First-principles data

| Compound | Symmetry | System | Functional | Remark | Result |
|---|---|---|---|---|---|
| SrW2O6 | C2/m | (010) surface, 17.6 Å film | r2SCAN+rVV10 | - | calculated minimum direct energy gap 1.701 eV |
| AlIn2Se3 | P1 | 2D slab, layer number N = 1 | r2SCAN+rVV10 | - | electron affinity 3.82 eV |
| I6Na2U | R-3 | - | LDA+U | doubtful: the run may have ended in a false, metastable or unconverged electronic or spin state | V/N 36.4 Å3/atom |
| Br4Cs3Rb | I4/mmm | neutral Br self-interstitial (Br_i), 32-atom supercell, referenced to the pure elements | r2SCAN+rVV10 | - | E_form 0.67 eV |
| CaZnPH | P63mc | (11-20) surface, 7.9 Å film | GGA-PBEsol | - | E_vac − E_VBM 4.13 eV |
| Ge2Si4Sn | Imm2 | neutral Si antisite on the Ge site (Si_Ge) (next to 2 Ge and 2 Sn), 28-atom supercell, referenced to the pure elements | GGA-PBEsol | - | E_form 0.08 eV |
| HgZn3Se4 | P3m1 | (11-20) surface, 8.1 Å film | optB88-vdW | - | electron affinity 4.22 eV |
| HfPtTe8Zr2 | P3m1 | Bi at the Te position (Bi_Te) (site 3 of 8), 1 of 32 replaced | rVV10 | - | energy of substitution 1.46 eV |